Crystal; Symmetry; measured; Functional; Remark; Result
Au3PO4; P-3m1; -; r2SCAN+D3(BJ); -; "density 10.14 g/cm³; mean distance to the nearest neighbour 1.778 Å; lattice constant a 7.083 Å; mean distance from the Au site to its 2 nearest neighbours 2.389 Å"
Hf2MoFe; Fm-3m; -; r²SCAN; -; "density 12.67 g/cm³; mean distance to the nearest neighbour 2.788 Å; lattice constant a 6.438 Å; mean distance from the Hf site to its 8 nearest neighbours 2.788 Å"
Li3Cr2MoO6; C2/m; -; r²SCAN; doubtful; "density 4.849 g/cm³; mean distance to the nearest neighbour 2.020 Å; lattice constant a 5.056 Å; lattice constant b 8.785 Å; lattice constant c 5.163 Å; β of the conventional cell 108.9 °"
TaZr3C4; Pm-3m; -; r²SCAN; -; "density 8.357 g/cm³; mean distance to the nearest neighbour 2.320 Å; lattice constant a 4.640 Å; mean distance from the Zr site to its 6 nearest neighbours 2.320 Å"
Pb3HgSTe3; Amm2; -; r²SCAN; -; "density 7.714 g/cm³; mean distance to the nearest neighbour 2.854 Å; lattice constant a 4.542 Å; lattice constant b 12.05 Å; lattice constant c 9.731 Å; mean distance from the Hg site to its 4 nearest neighbours 2.884 Å"
YPt2Si2; I4/mmm; -; r²SCAN; -; "density 10.38 g/cm³; mean distance to the nearest neighbour 2.550 Å; lattice constant a 4.179 Å; lattice constant c 9.802 Å; mean distance from the Pt site to its 4 nearest neighbours 2.452 Å"
SnSe; I4/m; SnSe (Pnma): density = 6.18 g/cm³ (theoretical (fully dense) density); GGA-PBEsol; -; "density 5.181 g/cm³; mean distance to the nearest neighbour 2.707 Å; lattice constant a 11.40 Å; lattice constant c 3.900 Å; mean distance from Se to its 4 nearest neighbours 2.841 Å"
Ca2ZnGa3Al4; P-4m2; -; r²SCAN; -; "density 3.894 g/cm³; mean distance to the nearest neighbour 2.683 Å; lattice constant a 4.247 Å; lattice constant c 10.94 Å; mean distance from the Ca site to its 16 nearest neighbours 3.357 Å"